Relaxed structures from a DFT study of these cases:
- a 2-atom Ru cluster on Mo(110), with half a layer of O in threefold hollows (2×1)
- a single Ru adatom on Mo(110), with half a layer of O in threefold hollows (2×1)
- a 3-atom Ru cluster on Mo(110), with half a layer of O in threefold hollows (2×1)

They can include metastable forms and reference structures, such as a clean host or a free molecule. Learned potentials proposed many of the starting structures, and made any amorphous part.

A slab (Mo64O8Ru), relaxed in r2SCAN+rVV10 with the first 32 atoms held:
73
Lattice="10.8912 0 0 -3.6304 10.2683 0 0 0 26.3" pbc="T T F"
Mo 0.908 1.284 2
Mo 3.63 1.284 2
Mo 6.353 1.284 2
Mo 9.076 1.284 2
Mo 0 3.851 2
Mo 2.723 3.851 2
Mo 5.446 3.851 2
Mo 8.168 3.851 2
Mo -0.908 6.418 2
Mo 1.815 6.418 2
Mo 4.538 6.418 2
Mo 7.261 6.418 2
Mo -1.815 8.985 2
Mo 0.908 8.985 2
Mo 3.63 8.985 2
Mo 6.353 8.985 2
Mo 0 0 4.223
Mo 2.723 0 4.223
Mo 5.446 0 4.223
Mo 8.168 0 4.223
Mo -0.908 2.567 4.223
Mo 1.815 2.567 4.223
Mo 4.538 2.567 4.223
Mo 7.261 2.567 4.223
Mo -1.815 5.134 4.223
Mo 0.908 5.134 4.223
Mo 3.63 5.134 4.223
Mo 6.353 5.134 4.223
Mo -2.723 7.701 4.223
Mo 0 7.701 4.223
Mo 2.723 7.701 4.223
Mo 5.446 7.701 4.223
Mo 9.063 1.296 6.444
Mo 2.707 3.86 6.45
Mo 8.164 3.861 6.439
Mo 1.792 6.441 6.441
Mo 7.245 6.432 6.421
Mo -1.82 8.968 6.428
Mo 0.871 9.004 6.448
Mo 6.327 8.993 6.438
Mo 0.898 1.288 6.474
Mo 3.628 1.292 6.462
Mo 6.344 1.3 6.498
Mo -0.022 3.876 6.459
Mo 5.456 3.886 6.46
Mo -0.914 6.422 6.484
Mo 4.524 6.431 6.484
Mo 3.603 9.001 6.47
Mo 10.844 0.004 8.55
Mo 1.802 2.562 8.593
Mo 3.544 5.221 8.642
Mo 8.98 5.166 8.626
Mo 8.056 7.779 8.602
Mo 2.605 7.852 8.631
Mo 8.161 0.004 8.726
Mo 5.349 0.088 8.708
Mo 7.216 2.591 8.656
Mo 9.924 2.602 8.71
Mo 4.446 2.687 8.709
Mo 0.928 5.108 8.694
Mo 6.368 5.14 8.679
Mo 0.002 7.675 8.698
Mo 5.441 7.674 8.686
Mo -0.92 10.261 8.759
O 9.63 0.928 9.841
O 0.494 3.481 9.838
O 5.914 3.565 9.847
O -0.528 6.035 9.798
O 4.919 6.059 9.819
O -1.479 8.608 9.82
O 4.052 8.61 9.832
O 6.783 0.964 9.852
Ru 3.582 1.34 10.441

A slab (Mo64O8Ru), relaxed in RPBE with the first 32 atoms held:
73
Lattice="10.8912 0 0 -3.6304 10.2683 0 0 0 26.3" pbc="T T F"
Mo 0.908 1.284 2
Mo 3.63 1.284 2
Mo 6.353 1.284 2
Mo 9.076 1.284 2
Mo 0 3.851 2
Mo 2.723 3.851 2
Mo 5.446 3.851 2
Mo 8.168 3.851 2
Mo -0.908 6.418 2
Mo 1.815 6.418 2
Mo 4.538 6.418 2
Mo 7.261 6.418 2
Mo -1.815 8.985 2
Mo 0.908 8.985 2
Mo 3.63 8.985 2
Mo 6.353 8.985 2
Mo 0 0 4.223
Mo 2.723 0 4.223
Mo 5.446 0 4.223
Mo 8.168 0 4.223
Mo -0.908 2.567 4.223
Mo 1.815 2.567 4.223
Mo 4.538 2.567 4.223
Mo 7.261 2.567 4.223
Mo -1.815 5.134 4.223
Mo 0.908 5.134 4.223
Mo 3.63 5.134 4.223
Mo 6.353 5.134 4.223
Mo -2.723 7.701 4.223
Mo 0 7.701 4.223
Mo 2.723 7.701 4.223
Mo 5.446 7.701 4.223
Mo 0.897 1.289 6.512
Mo 3.625 1.294 6.508
Mo 6.344 1.298 6.545
Mo 9.061 1.296 6.486
Mo -0.022 3.874 6.501
Mo 2.704 3.863 6.491
Mo 5.455 3.883 6.503
Mo 8.163 3.86 6.481
Mo -0.914 6.421 6.531
Mo 1.789 6.443 6.481
Mo 4.523 6.43 6.527
Mo 7.241 6.433 6.458
Mo -1.82 8.97 6.472
Mo 0.869 9.006 6.49
Mo 3.603 9.001 6.513
Mo 6.324 8.994 6.477
Mo 10.841 0.009 8.622
Mo 1.795 2.566 8.669
Mo 7.21 2.594 8.737
Mo 3.537 5.232 8.714
Mo 8.975 5.172 8.701
Mo 8.049 7.781 8.673
Mo 2.6 7.859 8.704
Mo 2.7 0.001 8.838
Mo 8.155 0.011 8.807
Mo 5.344 0.098 8.794
Mo 9.923 2.604 8.789
Mo 4.444 2.697 8.791
Mo 0.915 5.11 8.771
Mo 6.357 5.144 8.755
Mo -0.013 7.683 8.779
Mo 5.427 7.679 8.764
O -0.527 6.037 9.915
O 4.92 6.059 9.933
O -1.497 8.615 9.934
O 4.048 8.609 9.947
O 9.647 0.921 9.955
O 6.784 0.962 9.968
O 0.503 3.475 9.955
O 5.928 3.571 9.965
Ru 3.567 1.349 10.559

A slab (Mo64O8Ru), relaxed in PBEsol with the first 32 atoms held:
73
Lattice="10.8912 0 0 -3.6304 10.2683 0 0 0 26.3" pbc="T T F"
Mo 0.908 1.284 2
Mo 3.63 1.284 2
Mo 6.353 1.284 2
Mo 9.076 1.284 2
Mo 0 3.851 2
Mo 2.723 3.851 2
Mo 5.446 3.851 2
Mo 8.168 3.851 2
Mo -0.908 6.418 2
Mo 1.815 6.418 2
Mo 4.538 6.418 2
Mo 7.261 6.418 2
Mo -1.815 8.985 2
Mo 0.908 8.985 2
Mo 3.63 8.985 2
Mo 6.353 8.985 2
Mo 0 0 4.223
Mo 2.723 0 4.223
Mo 5.446 0 4.223
Mo 8.168 0 4.223
Mo -0.908 2.567 4.223
Mo 1.815 2.567 4.223
Mo 4.538 2.567 4.223
Mo 7.261 2.567 4.223
Mo -1.815 5.134 4.223
Mo 0.908 5.134 4.223
Mo 3.63 5.134 4.223
Mo 6.353 5.134 4.223
Mo -2.723 7.701 4.223
Mo 0 7.701 4.223
Mo 2.723 7.701 4.223
Mo 5.446 7.701 4.223
Mo 3.626 1.292 6.442
Mo 9.062 1.297 6.423
Mo -0.024 3.875 6.436
Mo 2.706 3.861 6.432
Mo 5.455 3.89 6.437
Mo 8.164 3.862 6.418
Mo 1.792 6.443 6.421
Mo 7.243 6.434 6.4
Mo -1.823 8.968 6.407
Mo 0.869 9.006 6.427
Mo 3.6 9.004 6.446
Mo 6.323 8.994 6.416
Mo 0.896 1.29 6.452
Mo 6.342 1.303 6.474
Mo -0.917 6.421 6.46
Mo 4.52 6.434 6.459
Mo 10.839 0.009 8.513
Mo 1.796 2.564 8.554
Mo 7.207 2.599 8.613
Mo 0.917 5.11 8.643
Mo 3.547 5.238 8.598
Mo 6.356 5.15 8.631
Mo 8.981 5.174 8.585
Mo -0.007 7.677 8.648
Mo 5.429 7.683 8.642
Mo 8.058 7.785 8.559
Mo 2.61 7.867 8.589
Mo 8.148 0.014 8.682
Mo 5.345 0.105 8.667
Mo 9.924 2.603 8.669
Mo 4.453 2.705 8.67
Mo -0.935 10.255 8.711
O -0.516 6.034 9.75
O 9.627 0.926 9.789
O 6.781 0.969 9.807
O 0.495 3.482 9.787
O 5.921 3.574 9.801
O 4.931 6.062 9.776
O -1.462 8.595 9.771
O 4.059 8.612 9.79
Ru 3.575 1.346 10.374
